Task: estimate the r2SCAN+U+rVV10 result for orthorhombic lithium cobalt vanadium oxide (LiCoVO<sub>4</sub>) in Imma, #74.
Answer: crystallographic density D<sub>x</sub> 4.31 g/cm³ and energy relative to the most stable decomposition products -7 meV atom⁻¹
In experiments on LiCoVO4 (spinel, Fd-3m), the density is 4.24 g/cm³ (powder, X-ray density, X-ray diffraction).

Task: estimate the PBE result for hexagonal AlGaSc<sub>4</sub> in P-6m2, #187.
Answer: crystallographic density D<sub>x</sub> 3.65 g/cm³, energy relative to the most stable decomposition products 3 meV atom⁻¹, cohesive energy 4.17 eV/atom and density of states at the Fermi energy 1.37 per eV per atom

Task: estimate the r²SCAN result for tetragonal Al<sub>4</sub>CePt<sub>4</sub> in I4/m, #87 (remark: the magnetic order is undecided).
Answer: net magnetic moment μ 0.00 Bohr magnetons per atom

Q: What does PBE give for cryolite-type Cl<sub>6</sub>DyNa<sub>3</sub> in P2<sub>1</sub>/c, #14?
A: The crystallographic density D<sub>x</sub> is 2.80 g/cm³ and the energy relative to the most stable decomposition products is 0 meV atom⁻¹.

Task: estimate the r²SCAN result for Mo4Co2N in Fd-3m.
Answer: atomic volume 12.6 A^3/atom

Task: estimate the PBE result for trigonal Al<sub>3</sub>PtZn in P3m1, #156.
Answer: formation energy per atom -0.42 eV/atom

Q: What does r²SCAN give for cubic perovskite rubidium magnesium hydride?
A: The bulk modulus B is 36 GPa.

Q: What does r2SCAN+U give for triclinic F<sub>8</sub>Li<sub>2</sub>Mn<sub>3</sub> in P-1, #2?
A: The crystallographic density D<sub>x</sub> is 3.62 g/cm³ and the energy relative to the most stable decomposition products is 22 meV atom⁻¹.

Q: What does r2SCAN0 give for rhombohedral Cl<sub>6</sub>Fr<sub>2</sub>KLa in R-3, #148?
A: The net magnetic moment μ is 0.00 Bohr magnetons per atom.

Q: What does r2SCAN+rVV10 give for BeB2 in F-43m?
A: The net magnetic moment μ is 0.00 Bohr magnetons per atom.

Task: estimate the r²SCAN result for tetragonal AsBaNi<sub>2</sub>P in P4/nmm, #129.
Answer: formation energy per atom -0.81 eV/atom

Task: estimate the r²SCAN result for Na2GeTaO5F in No. 7.
Answer: computed direct band gap 3.28 eV